First-principles data

LDA gives HfO2 (Pca2₁) doped with Ce at 12.5% of the cation sublattice (Hf28Ce4O64 SQS (one configuration), (001) film strained biaxially by +2%, collective polarization reversal, anions crossing the cation planes, Pbcm-mediated) (remark: the same calculation in r2SCAN+rVV10 missed its lab check; real films switch at far lower fields) an E_c,int from the path's maximum slope, forward direction of 15.5 MV/cm and an intrinsic E_c from the steepest slope of the path (backward) of 15.5 MV/cm. HSE06-D3(BJ)//r2SCAN+rVV10 predicts that the reaction Zr(SCH3)* + F* + CH3SH(g) → Zr(SCH3)2* + HF(g) at a top Zr atom (originally bonded to 6 F; already out on the surface, 6.4 Å from its lattice site) on F-covered monoclinic ZrO2(-111), 18.0 F atoms/nm² (1.33 nm² supercell with the surface rebuilt) (remark: not checked against measurements; a state may be metastable; includes a rearrangement of the surface; the surface has many rebuilt forms, and lower ones may exist; the surface is metastable, as it has a lower form) has a ΔE of ligand uptake of -0.16 eV. r²SCAN predicts that an O atom (bonded to 3 Ga; 1.94 Å from the defect) at an O vacancy with one H 4.1 Å away (charge +1; as H on metal; the missing O was bonded to 3 Ga; the metals nearest to the vacant site are Ga at 2.2 Å, Ga at 2.6 Å, Ga at 2.9 Å, Ga at 3.1 Å and Ga at 3.1 Å) in indium gallium oxide (amorphous, 1 In per 5 Ga) (remark: such values missed their lab check; a learned potential made the glass) has an oxygen-17 quadrupolar coupling C_Q of 5.54 MHz and an EFG tensor asymmetry of 0.22. ωB97M-V/SMD//B3LYP-D4 predicts that the intermediate in aqueous NH2O⁻ etching of the Si-C bond of the organosilicate low-k model cluster Si(OSiH3)(OH)2-CH3 (3 further explicit waters, etchant at 1 mol/L, associative path; at this point: adduct) has a Wiberg bond order (WBO) of the silicon–carbon bond to the leaving group of 0.75, an IAO charge on the central Si atom of 1.76 e and a charge of the departing C atom in the intrinsic atomic orbital basis of -0.93 e. r2SCAN-D4//ωB97X-D3(BJ) gives the gas-phase dissociative ionization e⁻ + PH(NEtMe)2 → PH(NEtMe)⁺ + NEtMe + 2 e⁻ (remark: not checked against measurements) a reaction threshold energy from thermochemistry at 0 K of 9.17 eV. LDA on r2SCAN+rVV10 geometries gives the IrO2/o-Hf0.5Zr0.5O2/IrO2 stack in short circuit ((001)-oriented Pca2_1 film, O-terminated (100) electrodes) (8 cation planes thick, ordered alloy, rutile IrO2 strained to fit the film, abrupt single-domain model, polarization counted from cubic fluorite, with 1/2 O removed and 1/2 F added for each outermost cation at its top interface, polarized away from the top interface) (remark: the same calculation in HSE06 missed its lab check) a conduction-band offset from the electrode Fermi level (P away from the interface) of 2.31 eV, an n-type SBH (polarization into the interface) of 1.19 eV, a hole barrier height for polarization directed away from the interface of 1.66 eV and a Schottky barrier for holes Φ_Bp (P toward the contact) of 2.78 eV. r2SCAN+rVV10 predicts that a substrate-free HfO2 film 5 cation layers thick, cut parallel to the (211) plane of the antipolar Pbca crystal (hkl in the 10.0 × 5.2 × 5.0 Å cell setting, O → 2 F substitution at a coverage of 4 per 89 Å² on each surface) (remark: not checked against measurements) has a layer-averaged cation Bader charge (cation layer 1 from the surface, mean of top and bottom) of 2.69 e, a layer-averaged cation Bader charge (cation layer 2 from the surface, mean of top and bottom) of 2.67 e and a layer-averaged cation Bader charge (cation layer 3 from the surface, mean of top and bottom) of 2.66 e. PBEsol on r2SCAN+rVV10 geometries gives rocksalt CaO with 8 Ca replaced by Sr in a supercell of 16 formula units (one quasirandom arrangement, vanishing stress tensor, sp. gr. P1, pseudocubic directions labeled so that a ≤ b ≤ c) (remark: this method missed its lab check) an ε_∞,aa of 3.87, an optical dielectric constant along the b axis of 3.87 and an optical dielectric constant along the c axis of 3.87.